triclinic Ca₂P₂O₇·2H₂O; HSE; calculated minimum vertical gap between the valence and conduction bands: 7.15 eV; calculated fundamental gap including spin–orbit effects: 7.05 eV
AcMgAgP₂ (actinium magnesium silver phosphide) in P3m1, trigonal; HSE; calculated minimum vertical gap between the valence and conduction bands: 1.99 eV; calculated fundamental gap including spin–orbit effects: 1.35 eV; calculated smallest direct gap including spin–orbit coupling (SOC): 1.96 eV
Nb₂OsPtSn₂ intermetallic in I4̄2d, tetragonal; HSE; calculated minimum vertical gap between the valence and conduction bands: 1.25 eV; calculated fundamental gap including spin–orbit effects: 1.00 eV; calculated smallest direct gap including spin–orbit coupling (SOC): 1.23 eV
BaSrZnF₆ (barium strontium zinc fluoride) in P3̄1c, trigonal; HSE; calculated minimum vertical gap between the valence and conduction bands: 7.45 eV; calculated fundamental gap including spin–orbit effects: 7.43 eV
PuIrH₃ (plutonium iridium hydride) in P1̄, triclinic; HSE; calculated minimum vertical gap between the valence and conduction bands: 0.81 eV
Pb₈O₁₃P₂ in C2/m, monoclinic; HSE; calculated minimum vertical gap between the valence and conduction bands: 3.26 eV; calculated fundamental gap including spin–orbit effects: 2.88 eV; calculated smallest direct gap including spin–orbit coupling (SOC): 3.10 eV
MgTm₂Se₄ spinel; HSE (remark: 4f levels left out); calculated minimum vertical gap between the valence and conduction bands: 2.23 eV
Zn2(O2)(SeO4)2 in P21/c; HSE; calculated minimum vertical gap between the valence and conduction bands: 4.97 eV
Ca₃CeNp₂N₆ (calcium cerium neptunium nitride) in C2/m, monoclinic; HSE; calculated minimum vertical gap between the valence and conduction bands: 1.35 eV
NaCeCu2Cl8 in P-1; r2SCAN+U; calculated minimum vertical gap between the valence and conduction bands: 0.40 eV
Na2MnTiF8 in Cmmm; HSE; calculated minimum vertical gap between the valence and conduction bands: 2.88 eV
FrYC₂O₆ in C2/c, monoclinic; HSE; calculated minimum vertical gap between the valence and conduction bands: 6.03 eV; calculated fundamental gap including spin–orbit effects: 6.01 eV; calculated smallest direct gap including spin–orbit coupling (SOC): 6.01 eV
Y₂Mo₃O₁₂ (yttrium molybdenum oxide) in P4̄2₁m, tetragonal; r²SCAN; calculated minimum vertical gap between the valence and conduction bands: 4.00 eV
CaMn4O8 in P-1; r2SCAN+U; calculated minimum vertical gap between the valence and conduction bands: 1.17 eV
NiRhF4 in P-1; r2SCAN+U; calculated minimum vertical gap between the valence and conduction bands: 1.23 eV
NdPaSe₄ (neodymium protactinium selenide) in C2/m, monoclinic; HSE (remark: 4f levels left out); calculated minimum vertical gap between the valence and conduction bands: 1.93 eV; calculated fundamental gap including spin–orbit effects: 1.58 eV; calculated smallest direct gap including spin–orbit coupling (SOC): 1.74 eV
Zn2(HPO3)2·5H2O in P-1; HSE; calculated minimum vertical gap between the valence and conduction bands: 7.11 eV; calculated fundamental gap including spin–orbit effects: 7.07 eV
Tl₂HoYSe₄ (thallium holmium yttrium selenide) in P2/m, monoclinic; HSE (remark: 4f levels left out); calculated minimum vertical gap between the valence and conduction bands: 1.84 eV; calculated fundamental gap including spin–orbit effects: 1.60 eV; calculated smallest direct gap including spin–orbit coupling (SOC): 1.79 eV
CsTl2NbBr8 in P2/m; HSE; calculated minimum vertical gap between the valence and conduction bands: 1.17 eV; calculated fundamental gap including spin–orbit effects: 1.15 eV; calculated smallest direct gap including spin–orbit coupling (SOC): 1.16 eV
Ca₂AsBr in C2/c, monoclinic; HSE; calculated minimum vertical gap between the valence and conduction bands: 2.09 eV; calculated fundamental gap including spin–orbit effects: 2.06 eV
Mg₂Sn₃O₈ (magnesium tin oxide) in P6₃mc, hexagonal; GW (G₀W₀@r2SCAN); calculated minimum vertical gap between the valence and conduction bands: 4.71 eV; VBM quasiparticle weight Z: 0.77; CBM quasiparticle weight Z: 0.84; calculated fundamental gap including spin–orbit effects: 4.71 eV; calculated smallest direct gap including spin–orbit coupling (SOC): 4.71 eV
Ba₂CaMnN₄ (barium calcium manganese nitride) in Pbca, orthorhombic; HSE; calculated minimum vertical gap between the valence and conduction bands: 1.20 eV
Tl₃CePu₂S₆ (thallium cerium plutonium sulfide) in C2/m, monoclinic; HSE; calculated minimum vertical gap between the valence and conduction bands: 2.33 eV
Rb₅IrO₆ (rubidium iridium oxide) in C2/m, monoclinic; HSE; calculated minimum vertical gap between the valence and conduction bands: 1.02 eV
Tl₂POF₅ in I4mm, tetragonal; HSE; calculated minimum vertical gap between the valence and conduction bands: 4.61 eV; calculated fundamental gap including spin–orbit effects: 4.40 eV; calculated smallest direct gap including spin–orbit coupling (SOC): 4.40 eV
β-SrNH; HSE; calculated minimum vertical gap between the valence and conduction bands: 3.19 eV; calculated fundamental gap including spin–orbit effects: 3.17 eV
V2CoIrGe2 in Pm; HSE; calculated minimum vertical gap between the valence and conduction bands: 1.36 eV; calculated fundamental gap including spin–orbit effects: 1.31 eV; calculated smallest direct gap including spin–orbit coupling (SOC): 1.31 eV
Nb₄SiSe₈ in R3m, rhombohedral; HSE; calculated minimum vertical gap between the valence and conduction bands: 0.84 eV
PaHBr2 in P63/mmc; HSE; calculated minimum vertical gap between the valence and conduction bands: 0.21 eV
Fr4RhO4 in C2/m; HSE; calculated minimum vertical gap between the valence and conduction bands: 2.47 eV
C₉H₄CoN₂O₄ in P2₁/c, monoclinic; HSE; calculated minimum vertical gap between the valence and conduction bands: 4.21 eV
Ca6Si6O17(OH)2 in P-1; HSE; calculated minimum vertical gap between the valence and conduction bands: 6.25 eV; calculated fundamental gap including spin–orbit effects: 6.25 eV